DFT results

Calculations on the initial uptake of tricarbonyl(2,3-dimethylbutadiene)ruthenium with no inhibitor on bare TiN(100) compared with a-Si3N4 terminated by 4.3 NH2 and 4.3 NH groups per nm² (precursor gas at 10 Pa) with transition-state theory on r2SCAN+rVV10 (no better than guessing on published processes) (remark: this method missed its lab check on sticking probabilities; first steps on ideal surfaces, not a film's selectivity; one patch of a glass that a learned potential made; the slab has a lower form; this approach missed its lab check on selectivity; uptake on TiN(100) is rough) yield a log10 of the uptake rate ratio, TiN(100) versus Si3N4, 150 °C of 17.0, a log10 of the uptake rate ratio, TiN(100) versus Si3N4, 250 °C of 14.6 and a log10 of the uptake rate ratio, TiN(100) versus Si3N4, 350 °C of 12.9.